First-principles data

crystal	space group	system	theory	result
Ir4CuAl5	P4/mmm	-	rev-vdW-DF2	computed band gap 0.0 eV
(11-20) rhombohedral intermetallic BaAgZn2 surface	R-3m	9.0-Å-thick slab	r2SCAN meta-GGA	density of states within about 0.2 eV of the Fermi energy 0.613 states/eV per atom
hexagonal intermetallic MnPd3	P63/mmc	neutral O at an interstitial site, 24-atom supercell	r2SCAN meta-GGA	density of states within about 0.4 eV of the Fermi energy 0.725 states/eV per atom; spin polarization around the Fermi energy -10.86 %; net spin magnetization integrated over the cell 29.43 μB; largest local magnetic moment (spin contribution) 4.258 μB
cubic intermetallic FeCo2Ga	Fm-3m	Ag substituting for Ga, site fraction 1/8	r2SCAN meta-GGA	substitution energy 2.6 eV